Simulation summary

amorphous Al2O3 on amorphous InGaZnO4, O vacancy with added N (charge +5; 1.8 Å into the amorphous Al2O3 from the interface; nearest its centre are N at 0.0 Å, O at 1.2 Å and O at 1.2 Å) in a stack by PBEsol on HSE06 geometries (remark: atoms' shifts narrowly missed their lab check; one small model of the interface; includes a wider rearrangement of the stack; an unsure alignment; atoms move off their sites) -> defect-induced O 1s BE shift in the initial-state approximation (one atom, 3.4 Å from the defect center) -0.11 eV, initial-state ΔBE(O 1s) due to the defect (single atom, lower ΔBE of 2 site types 3.5 Å from defect center) 0.51 eV, defect-induced O 1s core-level binding energy shift (initial-state approximation, single atom at 3.5 Å from the defect centre, higher-valued of 2 groups there) 0.79 eV, defect-induced O 1s BE shift in the initial-state approximation (one atom, 3.6 Å from the defect center) 1.90 eV